DFT results

LDA predicts that a free-standing 2D crystal of cobalt(III) chloride in C2/m, No. 12 (N = 2 layers) (remark: doubtful) has a mean electron mass of 5.53 m_e.

MS-PBEl predicts that Na3AgAu2C6 in C2/m, No. 12 has a mean electron mass of 0.31 m_e.

GGA-PBEsol gives HfTiSiGeO8 in Imm2, No. 44 a mean electron mass of 0.85 m_e.

r2SCAN+D3(BJ) gives ordered PtS1.5Se0.5 in C2/m, No. 12 (remark: doubtful) a mean electron mass of 0.59 m_e.

r2SCAN+rVV10 predicts that PtSiS3 in C2/m, No. 12 has a mean electron mass of 0.56 m_e.

r2SCAN+rVV10 gives BPSe4 in I-4, No. 82 a mean electron mass of 1.08 m_e.

HLE16 predicts that CdHgZn3Te5 in Cm has a mean electron mass of 0.12 m_e.

GGA-PBEsol gives ordered Cs0.375Na0.625Te in Cm, No. 8 (remark: doubtful: the cells may differ in a second way, such as a distortion that only some of them made, so their differences needn't come from the stated change) a mean electron mass of 0.35 m_e.

r²SCAN predicts that B2Si2Ge2AsP in P-4 has a mean electron mass of 0.35 m_e.

LDA predicts that tellurobismuthite (bismuth telluride) has a mean electron mass of 0.09 m_e. Experiment gives Bi2Te3 (R-3m) an electron mass of 0.58 m_e (tetradymite, density-of-states).

r²SCAN predicts that CdHg2Zn2Se5 in Imm2 has a mean electron mass of 0.05 m_e.

BLYP predicts that CsLiAg2Br4 in I222, No. 23 has a mean electron mass of 0.54 m_e.